Simulation summary

We ran vdW-DF on hcp Al [P63/mmc] and found that its frequency of the lowest Γ-point optical mode (negative values denote imaginary frequencies) is 117.9 cm⁻¹.